Si0.61Al0.39O0.87N0.63 glass was studied in r2SCAN+rVV10 (remark: a learned potential made the glass), where its average Al Born effective charge Z* equals 2.75 e, its average N Born effective charge Z* equals -2.22 e, its average O Born effective charge Z* equals -1.89 e and its average Si Born effective charge Z* equals 3.21 e. Hf0.53Zr0.47O1.33N0.44 glass was studied in r2SCAN+rVV10 (remark: a learned potential made the glass), where its average Hf Born effective charge Z* equals 4.96 e, its average N Born effective charge Z* equals -3.29 e, its average O Born effective charge Z* equals -2.67 e and its average Zr Born effective charge Z* equals 5.11 e. (B2O3)0.379(CaO)0.621 glass was studied in r2SCAN+rVV10 (remark: a learned potential made the glass), where its average B Born effective charge Z* equals 2.07 e, its average Ca Born effective charge Z* equals 2.36 e and its average O Born effective charge Z* equals -1.73 e. Al2O3–Y2O3 glass (77 mol% Al2O3, 23 mol% Y2O3) was studied in r2SCAN+rVV10 (remark: a learned potential made the glass), where its average Al Born effective charge Z* equals 2.74 e, its average O Born effective charge Z* equals -1.95 e and its average Y Born effective charge Z* equals 3.60 e. Within r2SCAN+rVV10, HfO2–Sc2O3–MgO glass (87.7 mol% HfO2, 7 mol% Sc2O3, 5.3 mol% MgO) (remark: a learned potential made the glass) is found to have an average Hf Born effective charge Z* of 4.97 e, an average Mg Born effective charge Z* of 2.23 e, an average O Born effective charge Z* of -2.49 e and an average Sc Born effective charge Z* of 3.83 e. Within r2SCAN+rVV10, 9.2Na2O·10.9K2O·12.3BaO·8.1Al2O3·2.4SiO2·57.2P2O5 glass (remark: a learned potential made the glass) is found to have an average Al Born effective charge Z* of 2.95 e, an average Ba Born effective charge Z* of 2.69 e, an average K Born effective charge Z* of 1.23 e, an average Na Born effective charge Z* of 1.12 e, an average O Born effective charge Z* of -1.50 e and an average P Born effective charge Z* of 3.35 e. Within r2SCAN+rVV10, amorphous Si35Ba33Al32 oxynitride with 24% N (remark: a learned potential made the glass) is found to have an average Al Born effective charge Z* of 2.52 e, an average Ba Born effective charge Z* of 2.65 e, an average N Born effective charge Z* of -2.24 e, an average O Born effective charge Z* of -1.95 e and an average Si Born effective charge Z* of 2.97 e. Within r2SCAN+rVV10, Hf0.91Zr0.09O0.88N0.75 glass (remark: a learned potential made the glass) is found to have an average Hf Born effective charge Z* of 4.90 e, an average N Born effective charge Z* of -3.34 e, an average O Born effective charge Z* of -2.74 e and an average Zr Born effective charge Z* of 4.97 e. (La2O3)0.455(HfO2)0.507(Ta2O5)0.037 glass was studied in r2SCAN+rVV10 (remark: a learned potential made the glass), where its average Hf Born effective charge Z* equals 4.85 e, its average La Born effective charge Z* equals 4.19 e, its average O Born effective charge Z* equals -2.60 e and its average Ta Born effective charge Z* equals 5.62 e. As22Te49S29 glass (at.%) was studied in r2SCAN+rVV10 (remark: a learned potential made the glass), where its average As Born effective charge Z* equals 2.30 e, its average S Born effective charge Z* equals -1.73 e and its average Te Born effective charge Z* equals 0.02 e. As27Te29Se17S27 glass (at.%) was studied in r2SCAN+rVV10 (remark: a learned potential made the glass), where its average As Born effective charge Z* equals 2.00 e, its average S Born effective charge Z* equals -1.64 e, its average Se Born effective charge Z* equals -1.22 e and its average Te Born effective charge Z* equals 0.35 e. Within r2SCAN+rVV10, (ZnO)0.75(Ga2O3)0.25 glass (remark: a learned potential made the glass) is found to have an average Ga Born effective charge Z* of 2.82 e, an average O Born effective charge Z* of -1.99 e and an average Zn Born effective charge Z* of 2.10 e. amorphous Al64Y36 oxide was studied in r2SCAN+rVV10 (remark: a learned potential made the glass), where its average Al Born effective charge Z* equals 2.73 e, its average O Born effective charge Z* equals -2.03 e and its average Y Born effective charge Z* equals 3.62 e. Within r2SCAN+rVV10, (Ta2O5)0.514(Al2O3)0.234(La2O3)0.121(SiO2)0.131 glass (remark: a learned potential made the glass) is found to have an average Al Born effective charge Z* of 3.13 e, an average La Born effective charge Z* of 4.36 e, an average O Born effective charge Z* of -2.25 e, an average Si Born effective charge Z* of 3.64 e and an average Ta Born effective charge Z* of 5.66 e. Al0.62Hf0.38O1.25N0.29 glass was studied in r2SCAN+rVV10 (remark: a learned potential made the glass), where its average Al Born effective charge Z* equals 2.85 e, its average Hf Born effective charge Z* equals 4.59 e, its average N Born effective charge Z* equals -2.61 e and its average O Born effective charge Z* equals -2.20 e. Si0.86Y0.14O0.4N1.02 glass was studied in r2SCAN+rVV10 (remark: a learned potential made the glass), where its average N Born effective charge Z* equals -2.42 e, its average O Born effective charge Z* equals -2.08 e, its average Si Born effective charge Z* equals 3.23 e and its average Y Born effective charge Z* equals 3.70 e. Within r2SCAN+rVV10, amorphous Hf56Ta44 oxide (remark: a learned potential made the glass) is found to have an average Hf Born effective charge Z* of 5.18 e, an average O Born effective charge Z* of -2.44 e and an average Ta Born effective charge Z* of 5.78 e. Within r2SCAN+rVV10, In2O3–SnO2–ZnO glass (56.2 mol% In2O3, 34.4 mol% SnO2, 9.4 mol% ZnO) (remark: a learned potential made the glass) is found to have an average In Born effective charge Z* of 3.28 e, an average O Born effective charge Z* of -2.13 e, an average Sn Born effective charge Z* of 3.97 e and an average Zn Born effective charge Z* of 2.16 e. (Al2O3)0.72(Ta2O5)0.28 glass was studied in r2SCAN+rVV10 (remark: a learned potential made the glass), where its average Al Born effective charge Z* equals 2.94 e, its average O Born effective charge Z* equals -1.99 e and its average Ta Born effective charge Z* equals 5.04 e. HfO2–Al2O3 glass (86.4 mol% HfO2, 13.6 mol% Al2O3) was studied in r2SCAN+rVV10 (remark: a learned potential made the glass), where its average Al Born effective charge Z* equals 3.02 e, its average Hf Born effective charge Z* equals 4.86 e and its average O Born effective charge Z* equals -2.35 e. Si16Sb20Se64 glass (at.%) was studied in r2SCAN+rVV10 (remark: a learned potential made the glass), where its average Sb Born effective charge Z* equals 2.85 e, its average Se Born effective charge Z* equals -1.50 e and its average Si Born effective charge Z* equals 2.39 e. Ga29Ge38Se33 glass (at.%) was studied in r2SCAN+rVV10 (remark: a learned potential made the glass), where its average Ga Born effective charge Z* equals 2.26 e, its average Ge Born effective charge Z* equals 0.30 e and its average Se Born effective charge Z* equals -2.35 e. B46N46H8 glass (density 2.975 g/cm³) was studied in r2SCAN+rVV10 (remark: a learned potential made the glass; the glass is under strong stress), where its average B Born effective charge Z* equals 2.07 e, its average H Born effective charge Z* equals 0.21 e and its average N Born effective charge Z* equals -2.09 e. (ZrO2)0.51(PbO)0.49 glass was studied in r2SCAN+rVV10 (remark: a learned potential made the glass), where its average O Born effective charge Z* equals -2.61 e, its average Pb Born effective charge Z* equals 2.89 e and its average Zr Born effective charge Z* equals 4.99 e.